Simulation summary

We ran transition-state theory on rev-vdW-DF2//r²SCAN+rVV10 on MoO2Cl2 adsorbed on a full inhibitor layer of (dimethylamino)dimethyl(octyl)silane (bound by SiMe2(nOct)(NMe2) + H* → SiC10H23* + C2H7N; 2.7 per nm²) on amorphous Al2O3 with 7.2 OH per nm² (1.11 nm² cell, gas at 10 Pa) (remark: not checked against measurements; one patch of a glass that a learned potential made; the slab has a lower form; with estimated vibrations) and found that its log10 of the equilibrium fractional coverage by the intact molecule, ignoring reactions (400 °C) is -9.0.
We ran r²SCAN+rVV10 on H2 adsorbed on a full inhibitor layer of pyrrole (bound by pyrrole → C4H4N* + ½ H2; 4.7 per nm²) on W(110) (clean surface) (1.48 nm² of surface per supercell) (remark: this method missed its lab check on layers' densities and losses) and found that its molecular adsorption energy (negative if bound) is -0.27 eV.
When the reaction O-H* + Hf(NMe2)4 → O-Hf(NMe2)3* + HNMe2 (Hf(NMe2)4 = tetrakis(dimethylamido)hafnium) at a full inhibitor layer of isopropanol (bound by iPrOH + OH* → C3H7O* + H2O; 5.0 per nm²), less one molecule per cell, on a-HfO2 with an OH site density of 6.7 sites/nm² (1.19 nm² of surface per supercell) is calculated with r²SCAN+rVV10 (remark: one patch of a glass that a learned potential made), the reacting H-N distance at the transition state is 1.35 Å, the reacting Hf-O distance at the transition state is 2.26 Å, the reacting O-H distance at the transition state is 1.16 Å and the reacting Hf-N distance at the transition state is 2.26 Å.
We ran transition-state theory on optB88-vdW//r²SCAN+rVV10 on the reaction [C2H6N]* + Ru(EtCp)2 → EtCp* + [C2H6N]Ru(EtCp) (Ru(EtCp)2 = bis(ethylcyclopentadienyl)ruthenium) at a full inhibitor layer of (dimethylamino)trimethylsilane (bound by SiMe3(NMe2) → SiC3H9* + C2H6N*; 1.1 per nm²) on Ru(0001), with a quarter layer of O in hcp hollows (2×2) (1.76 nm² cell, gas at 10 Pa) (remark: not checked against measurements; a lower path may exist; a structure isn't fully relaxed; from a constrained structure, not a true saddle; with estimated vibrations) and found that its log10 of the net rate per site in s⁻¹, ignoring competing reactions (150 °C) is -29.5, its log10 of the net rate per site in s⁻¹, ignoring competing reactions (250 °C) is -23.2 and its log10 of the net rate per site in s⁻¹, ignoring competing reactions (350 °C) is -19.0.
We ran transition-state theory on r²SCAN+rVV10 on the reaction C3H8N* + H2 → NMe3 + H* at a full inhibitor layer of trimethylamine (bound by NMe3 → C3H8N* + ½ H2; 3.3 per nm²) on Mo(110) (clean surface) (1.54 nm² slab cell, gas phase at 10 Pa) (remark: this method missed its lab check on layers' densities and losses) and found that its Arrhenius activation energy of desorption of the gaseous product (250 °C) is 0.73 eV, its log10 of the prefactor of desorption of the gaseous product in s⁻¹ (250 °C) is 17.2 and its log10 of the rate constant of desorption of the gaseous product in s⁻¹ (250 °C) is 10.1.
We ran transition-state theory on rev-vdW-DF2//r²SCAN+rVV10 on the reaction O-H* + Ru(EtCp)2 → O-Ru(EtCp)* + EtCpH (Ru(EtCp)2 = bis(ethylcyclopentadienyl)ruthenium) at a full inhibitor layer of butanoic acid (bound by nPrCOOH + OH* → C4H7O2* + H2O; 3.4 per nm²), less one molecule per cell, on amorphous SiO2 with 4.1 OH per nm² (1.45 nm² cell, gas at 10 Pa) (remark: not checked against measurements; one patch of a glass that a learned potential made; the separated products may be too high; the slab has a lower form; with estimated vibrations) and found that its log10 of the rate constant of desorption of the gaseous product in s⁻¹ (250 °C) is 11.0.
When the reaction Si(NCO)4 → Si(NCO)3* + NCO* on Cu(111) (clean surface) (0.88 nm² of surface per supercell) is calculated with RPBE//r²SCAN+rVV10 (remark: not checked against measurements), the reaction energy (from the separated reactants to the adsorbed products) is 1.31 eV.
When a full inhibitor layer of pinacolborane (bound by HBpin → HBpin*) on clean TiN (100) facet (1.78 nm² surface unit cell, packing density 2.2 molecules/nm²) is calculated with r²SCAN+rVV10 (remark: this method missed its lab check on layers' densities and losses; its electronic state is in doubt), the mean reaction energy per molecule is -1.86 eV.
When the reaction Co(C5H5)* + H2 → CoH* + CpH on amorphous Si3N4 with 4.3 NH2 and 4.3 NH per nm², carrying the product of N-H* + CoCp2 → N-Co(C5H5)* + CpH (1.16 nm² of surface per supercell) is calculated with r²SCAN+rVV10 (remark: one patch of a glass that a learned potential made; the precursor's own reaction is doubtful; the reference surface relaxed to a lower form; the slab has a lower form), the Bader charge of the reacting Co atom at the transition state is 0.81 e.
We ran r²SCAN+rVV10 on MoO2Cl2 adsorbed on a full inhibitor layer of butanethiol (bound by BuSH → C4H9S* + ½ H2; 5.7 per nm²), less one molecule per cell, on Ir(111) (clean surface) (1.59 nm² of surface per supercell) (remark: the adsorbed precursor is ionized, so this holds only at about one per cell) and found that its shortest distance from the molecule's Cl to the surface's Ir is 3.14 Å, its height of the precursor's Mo above the undisturbed layer's top heavy atom is -2.3 Å and its net Bader charge of the adsorbed molecule is -0.54 e.